[DFT (r2SCAN)] Zr2Mo3Co in R-3m: d_NN(Mo–Mo) = 2.60 Å, nearest-neighbour bond length d(Mo–Co) = 2.67 Å, nearest-neighbour bond length d(Zr–Co) = 3.05 Å
[DFT (r2SCAN)] Ba6Tl5 in Immm, #71: nearest-neighbour bond length d(Ba–Tl) = 3.66 Å
[DFT (r2SCAN)] Zr2CoAg in P4/mmm, #123: nearest-neighbour bond length d(Zr–Co) = 2.77 Å, nearest-neighbour bond length d(Zr–Ag) = 3.02 Å
[r2SCAN+U] RbCuCrF6 in C2, #5: nearest-neighbour bond length d(Cu–F) = 1.88 Å, nearest-neighbour bond length d(Cr–F) = 1.89 Å, nearest-neighbour bond length d(Rb–F) = 2.85 Å
[r2SCAN+rVV10] Li2InSbI6 in R-3, #148: nearest-neighbour bond length d(Li–I) = 2.97 Å, nearest-neighbour bond length d(Sb–I) = 3.02 Å, nearest-neighbour bond length d(In–I) = 3.36 Å
[DFT (r2SCAN)] Cr6MnFe in P4/mmm, #123: d_NN(Cr–Cr) = 2.54 Å, nearest-neighbour bond length d(Cr–Fe) = 2.54 Å, nearest-neighbour bond length d(Cr–Mn) = 2.56 Å
[DFT (r2SCAN)] Zr2Ru6C in Fm-3m, #225: nearest-neighbour bond length d(Ru–C) = 2.05 Å, nearest-neighbour bond length d(Zr–Ru) = 2.82 Å
[DFT (r2SCAN)] Ca2Rh2In in Immm, #71: d_NN(Rh–Rh) = 2.57 Å, nearest-neighbour bond length d(Rh–In) = 2.69 Å, nearest-neighbour bond length d(Ca–Rh) = 3.06 Å
[DFT (r2SCAN)] Ca2Cu4AuGe3 in P-4m2, #115: nearest-neighbour bond length d(Cu–Ge) = 2.35 Å, nearest-neighbour bond length d(Cu–Au) = 2.53 Å, nearest-neighbour bond length d(Ca–Cu) = 3.17 Å
[DFT (r2SCAN)] V4Cr3 in Cm, #8: nearest-neighbour bond length d(V–Cr) = 2.49 Å, d_NN(Cr–Cr) = 2.50 Å
[DFT (r2SCAN)] Cs3RbHg2Sn2 in Pm: nearest-neighbour bond length d(Hg–Sn) = 2.77 Å, nearest-neighbour bond length d(Rb–Hg) = 3.90 Å, nearest-neighbour bond length d(Cs–Hg) = 3.94 Å, nearest-neighbour bond length d(Cs–Rb) = 3.96 Å
[r2SCAN+U] TlMgCrF6 in Ima2, #46: nearest-neighbour bond length d(Cr–F) = 1.89 Å, nearest-neighbour bond length d(Mg–F) = 1.96 Å, nearest-neighbour bond length d(Tl–F) = 2.74 Å
[DFT (r2SCAN)] Mg4Au3Ga in P4/mmm, #123: nearest-neighbour bond length d(Mg–Au) = 2.80 Å, nearest-neighbour bond length d(Mg–Ga) = 2.91 Å
[DFT (r2SCAN)] ZrGaAl2 in I4/mmm, #139: d_NN(Al–Al) = 2.77 Å, nearest-neighbour bond length d(Zr–Ga) = 2.77 Å
[DFT (r2SCAN)] Zn2InSn2 in P4/mbm, #127: d_NN(Zn–Zn) = 2.49 Å, nearest-neighbour bond length d(Zn–Sn) = 2.88 Å, nearest-neighbour bond length d(Zn–In) = 2.92 Å
[DFT (r2SCAN)] Y2PdPt4Si3 in P-4m2: nearest-neighbour bond length d(Pt–Si) = 2.29 Å, nearest-neighbour bond length d(Pd–Pt) = 2.59 Å, nearest-neighbour bond length d(Y–Pt) = 3.07 Å
[DFT (r2SCAN)] Cs2OsF6 (cesium hexafluoroosmate(IV)) in P-3m1, #164: nearest-neighbour bond length d(Os–F) = 1.95 Å, nearest-neighbour bond length d(Cs–F) = 3.14 Å
[DFT (r2SCAN)] Ba3CaZn2 in P4/mmm: nearest-neighbour bond length d(Ba–Zn) = 3.47 Å, d_NN(Ca–Ca) = 4.11 Å
[DFT (r2SCAN)] Tl3Mg2PaS6 in C2/m: nearest-neighbour bond length d(Mg–S) = 2.65 Å, nearest-neighbour bond length d(Pa–S) = 2.65 Å, nearest-neighbour bond length d(Tl–S) = 3.21 Å
[r2SCAN+U] RbMnO2 in P-1, #2: nearest-neighbour bond length d(Mn–O) = 1.89 Å, nearest-neighbour bond length d(Rb–O) = 2.76 Å
[DFT (r2SCAN)] Rb3Nd(BO3)2 in P-3m1, #164: nearest-neighbour bond length d(B–O) = 1.39 Å, nearest-neighbour bond length d(Nd–O) = 2.38 Å, nearest-neighbour bond length d(Rb–O) = 2.88 Å
[DFT (r2SCAN)] Y2Pd6Sb3 in P-62m, #189: nearest-neighbour bond length d(Pd–Sb) = 2.55 Å, nearest-neighbour bond length d(Y–Pd) = 3.16 Å
[DFT (r2SCAN)] Y6Pd13Ga4 in Im-3m, #229: nearest-neighbour bond length d(Pd–Ga) = 2.58 Å, nearest-neighbour bond length d(Y–Pd) = 2.85 Å
[DFT (r2SCAN)] Pd8Cu3Au8 in P-1, #2: nearest-neighbour bond length d(Pd–Cu) = 2.71 Å, nearest-neighbour bond length d(Pd–Au) = 2.72 Å, nearest-neighbour bond length d(Cu–Au) = 2.73 Å, d_NN(Pd–Pd) = 2.75 Å